DFT results

| formula | symmetry | case | functional | remark | result |
|---|---|---|---|---|---|
| pristine NiAl (110) facet | - | surface Al atom (bonded to 6 Ni and 4 Al, and to Ga of the adsorbate; level with the adsorbate-free surface's top heavy atom) beside reacted GaEt3 (split into C4H10Ga (on Al and Ni) and C2H5 (on Al and Ni)), at a coverage of 1.08/nm² | r2SCAN ΔSCF on r2SCAN+rVV10 geometries | its lab check passed, but had no case like this; its calibration, in a metal, may not carry over; other products may be lower | core-level Al 2p3/2 binding energy (from the Fermi level, calibrated to one measured line) 72.48 eV |
| Mo | Im-3m | adsorbed atomic Cl on the (110) surface, unreconstructed, with the step along [1-11], on the vicinal (5 4 -1) surface with terraces 11.5 Å wide, one Cl per 8.1 Å of step, with Cl at the step, bonded to 2 Mo of the terrace and 1 Mo of the step's foot | DFT-PBEsol | not checked against measurements; on a coarse k-mesh; may be a saddle | energy above its best site at the step 0.62 eV |
| interstitial O in amorphous Ga2O3 | - | at a site where it rests at charge 0 as a peroxide ion, with O bonded to Ga at 1.97 Å, Ga at 1.98 Å, and O bonded to Ga at 1.94 Å, Ga at 1.95 Å | DD-PBE0 | a learned potential made the glass; not checked against measurements, and a related check on crystals missed; a single hole may be bound too weakly; one site in one model | effective correlation energy U -0.63 eV |
| a-InGaZnO (In:Ga:Zn = 2:1:2) | - | O atom (bonded to 2 In and 2 Zn; 3.43 Å from the defect) at interstitial H (charge -1; as a hydroxyl; nearest metals Zn at 2.5 Å, In at 2.6 Å, Ga at 2.6 Å, Zn at 2.6 Å and Zn at 2.7 Å) | HSE06 on r2SCAN geometries | such values missed their lab check; a learned potential made the glass; it may ionize in a larger cell; metals trap two of the electrons, and in HSE06 such forms are almost never as stable as charge +1 | quadrupole coupling C_Q of ¹⁷O 3.47 MHz |
| amorphous Al2O3 between W(110) electrodes with 6.2 more O per nm² | - | W atom (bonded to 3 O at 2.04 to 2.14 Å and 5 W at 2.65 to 3.12 Å; in the electrode's outer plane) in a stack | r2SCAN ΔSCF | atoms' shifts narrowly missed their lab check; one small model of the interface; the stack has a lower, rebuilt form | core-level W 4f7/2 binding energy (from the Fermi level, calibrated to one measured line) 31.69 eV; core-level W 4f binding-energy shift (relative to the mean line inside the electrode) 0.58 eV |
| Hf(NEtMe)4 adsorbed on fluorinated α-Al2O3(0001), with 15.3 bridging F per nm² | - | not dissociated, surface concentration 0.73E14 cm-2 | r2SCAN+rVV10 | - | deformation energy of the surface 0.00 eV; deformation energy of the adsorbate 0.03 eV; interaction energy of the deformed adsorbate and surface -0.73 eV; nonlocal dispersion term of the adsorption energy -0.63 eV |
| a-InGaO (In:Ga = 1:1) | - | Ga atom (with a share of the trapped electrons; neighbours O at 1.86, 1.90, 2.01 and 2.18 Å; nearest metal In at 2.65 Å; 1.58 Å from the defect) at an O vacancy (charge 0; the missing O was bonded to 1 In and 3 Ga; nearest metals In at 1.5 Å, Ga at 1.6 Å, Ga at 2.7 Å, Ga at 2.7 Å and Ga at 3.1 Å) | DFT-r2SCAN | not checked against measurements; a learned potential made the glass; includes a lasting rearrangement of the glass; with the core hole its sign may differ | initial-state Ga 1s binding-energy shift (relative to its element's mean in the defect-free film) 0.15 eV; initial-state Ga 1s binding-energy shift (relative to the same atom without the defect) 0.17 eV |
| gaseous Ta(OEt)4 | - | name: tetraethoxotantalum | ωB97M-V//ωB97X-D3(BJ) | - | Ta 5d share of the extra electron's orbital in the relaxed anion 63 %; Ta 6s share of the extra electron's orbital in the relaxed anion 33 %; root-mean-square radius of the extra electron's orbital in the relaxed anion 1.8 Å |
| homogeneous gas-phase silylation step BCl3 + SiH2Cl2 → BCl2SiHCl2 + HCl | - | - | transition-state theory with Eckart tunneling on CCSD(T)//ωB97X-D3(BJ) | not checked against measurements | log10 of the rate constant in cm³ molecule⁻¹ s⁻¹ (100 °C, high-pressure limit) -41.0; log10 of the rate constant in cm³ molecule⁻¹ s⁻¹ (200 °C, high-pressure limit) -35.4; log10 of the rate constant in cm³ molecule⁻¹ s⁻¹ (300 °C, high-pressure limit) -31.7; log10 of the rate constant in cm³ molecule⁻¹ s⁻¹ (400 °C, high-pressure limit) -29.0 |
| atomic H adsorbed on Ni/Si-terminated NiSi(111) precovered with 1.9 (Cp) per nm² | - | cell cross-section 1.54 nm^2 | r2SCAN+rVV10//rev-vdW-DF2 | the same calculation in rev-vdW-DF2 missed its lab check on clean surfaces; the clean surface's cell may differ in width | change in adsorption energy from the clean surface (positive if weaker) 0.04 eV |
| hydrogen substituting for oxygen (H_O) in a-InGaZnO4 at a low density of 4.75 g/cm³ | - | H attached to Ga at a distance of 1.53 Å, q = -1, no O closer to H than the one at 2.75 Å | DFT-r2SCAN | a learned potential made the glass; this method's wavenumbers just missed their lab check | highest harmonic wavenumber of H 2034 cm-1; Bader charge of H -0.37 e |
| lanthanum substituted for zirconium in a stack of orthorhombic Hf0.5Zr0.5O2 sandwiched between TiN(111) electrodes with 5.6 extra oxygen atoms per square nanometer | - | 2.9 Å from the outer electrode plane, interface 2, nearest neighbours 6 O, 6.3×10¹³ per cm² | DFT-PBEsol | one site in one model; the oxide holds a little charge at the Fermi level; only its sign was checked against measurements | shift of the electron barrier (positive if the effective work function rises) 0.12 eV |
| hydroxylated bixbyite In2O3(111), with 3.4 bridging OH per nm² | - | reaction O-H* + InCp → O-In* + CpH (first ligand exchange), 1.78 nm² cell | r2SCAN+rVV10 | this method missed its lab check on barriers; a higher saddle may lie on the way; a lower path may exist | activation barrier (from the adsorbed state) 1.45 eV; transition-state energy (relative to the separated reactants) -0.01 eV; reverse barrier (from the adsorbed products) 0.73 eV |
| C2H4 on amorphous Si3N4 (4.3 NH2 and 4.3 NH per nm²) | - | coverage 0.86 per nm², reacted: 1 of its C on 1 Si, 1 of its C on 1 N, inserted into a surface bond, and in the surface 1 Si-N bond opened | rev-vdW-DF2//r2SCAN+rVV10 | not checked against measurements; one small patch, and a learned potential made the glass; the surface is metastable, as it has a lower form; other products may be lower | reactive adsorption energy from the gas (negative if exothermic) -0.45 eV |
| gas-phase ion-pair formation e⁻ + SiPhCl3 → SiCl3⁻ + Ph⁺ + e⁻ | - | - | ωB97M-V//ωB97X-D3(BJ) | not checked against measurements | thermochemical threshold energy at 0 K 9.50 eV |
| transition state of the gas-phase silylation Ni(CH2CHCH2)Cp + SiH4 → Ni(SiH3)Cp + CH3CHCH2 | - | S = 1 pathway | ωB97X-D3(BJ) | - | magnitude of the imaginary frequency 1193 cm-1; Ni-H distance (additional bond between the two reactants) 1.63 Å; Ni-H Mayer bond order (additional bond between the two reactants) 0.34; total Hirshfeld charge on the first reactant's atoms 0.09 e; net spin population on the first reactant's atoms 1.91 |
| a-InGaO (In:Ga = 3:1) | - | O atom (neighbours Ga at 1.82 Å (which has 4 O), In at 2.10 Å (6 O), In at 2.21 Å (6 O); 2.4 Å from the defect) at interstitial H (charge -1; as H on metal; nearest metals In at 1.8 Å, In at 2.0 Å, Ga at 2.4 Å, In at 2.9 Å and In at 3.5 Å) | LAK ΔSCF on r2SCAN geometries | not checked against measurements; a learned potential made the glass; usually not the lowest form at this charge; includes a lasting rearrangement of the glass; without the cell's charged background, about 0.2 eV higher per unit of positive charge | core-level O 1s binding-energy shift (relative to its element's mean in the defect-free film) -0.05 eV |
| Cu(111) (clean surface) | - | reaction HfCp(NMe2)3 → C11H22HfN3* + H* (by C-H scission; HfCp(NMe2)3 = (cyclopentadienyl)tris(dimethylamido)hafnium) at a full inhibitor layer of iodoethane (bound by EtI → C2H5* + I*; 2.7 per nm²), in-plane cell area 1.48 nm², pressure of the gas 10 Pa | transition-state theory on optB88-vdW//r2SCAN+rVV10 | not checked against measurements; an unconfirmed saddle; the inhibitors move aside, over an unknown barrier; with estimated vibrations | Arrhenius activation energy of the reaction from the adsorbed state (250 °C) 0.73 eV; log10 of the rate constant of the reaction from the adsorbed state in s⁻¹ (250 °C) 5.7; log10 of the reaction probability per collision (250 °C) -5.3 |
| amorphous MgSiO3 | - | one H2 molecule, at one cell's bottleneck, in a ring of 2 Mg, 3 Si and 5 O atoms, centred 1.98 Å from the nearest atom of the undisturbed glass, closest contact H to O 1.96 Å | rev-vdW-DF2 on r2SCAN+rVV10 geometries | not checked against measurements; a learned potential made the glass; bonds of the glass change | barrier to permeation (highest point of the easiest path through the glass, relative to the free gas) 0.95 eV; barrier to diffusion (highest point of the easiest path through the glass, relative to the lowest site) 0.97 eV |
| LaAuAl | Pnma | r2SCAN structure, axes b < c < a | HSE06 + Boltzmann transport with a constant mean free path | the same calculation in r2SCAN missed its lab check | ordinary weak-field Hall coefficient at 295 K (negative if electron-like) (field along a) 2.32 ×10⁻¹⁰ m³/C; ordinary weak-field Hall coefficient at 295 K (negative if electron-like) (field along b) -1.27 ×10⁻¹⁰ m³/C; ordinary weak-field Hall coefficient at 295 K (negative if electron-like) (field along c) 2.55 ×10⁻¹⁰ m³/C; ordinary weak-field Hall coefficient at 295 K (negative if electron-like) (averaged over directions) 1.20 ×10⁻¹⁰ m³/C |
| amorphous TiO2 with 4.1 OH per nm² | - | reaction [C4H9S]* + Ru(EtCp)2 → EtCp* + [C4H9S]Ru(EtCp) (Ru(EtCp)2 = bis(ethylcyclopentadienyl)ruthenium) at a full inhibitor layer of butanethiol (bound by BuSH + OH* → C4H9S* + H2O; 2.7 per nm²), 1.46 nm² cell, gas at 10 Pa | transition-state theory on rev-vdW-DF2//r2SCAN+rVV10 | not checked against measurements; from a constrained structure, not a true saddle; one patch of a glass that a learned potential made; the constraint may raise the top; the products lie above the transition state; with estimated vibrations | Arrhenius activation energy of the reaction from the adsorbed state (250 °C) 2.06 eV; log10 of the rate constant of the reaction from the adsorbed state in s⁻¹ (250 °C) -7.2; log10 of the reaction probability per collision (250 °C) -18.7 |
| a-InZnO (In:Zn = 1:1) | - | O atom (of a hydroxyl; neighbours Zn at 2.17 Å (which has 5 O), In at 2.28 Å (6 O), In at 2.30 Å (6 O); H at 0.972 Å; 0.97 Å from the defect) at interstitial H (charge -1; as a hydroxyl; nearest metals In at 2.3 Å, In at 2.7 Å, Zn at 2.8 Å, In at 2.8 Å and Zn at 3.0 Å) | DFT-r2SCAN | such values missed their lab check; a learned potential made the glass; it may ionize in a larger cell; metals trap two of the electrons, and in HSE06 such forms are almost never as stable as charge +1; includes a lasting rearrangement of the glass | quadrupole coupling C_Q of ¹⁷O -6.53 MHz; field-gradient asymmetry η 0.47 |
| the gas-phase protolysis NbF5 + N2H4 → Nb(NH2NH)F4 + HF | - | - | ωB97X-D3(BJ) | - | activation entropy at 298 K and 1 bar (from separated reactants, singlet path) -179.2 J/(mol K); zero-point contribution to the activation enthalpy (from separated reactants, singlet path) 2.2 kJ/mol |
| gas-phase dissociative ionization e⁻ + Mo(MeCp)(CO)2(NO) → Mo(CO)2(NO) + MeCp⁺ + 2 e⁻ | - | - | B2GP-PLYP-D3(BJ)//ωB97X-D3(BJ) | not checked against measurements; the double hybrid and the other functionals disagree; spin-contaminated; a ground state's spin is unsure | thermochemical threshold energy at 0 K 13.92 eV |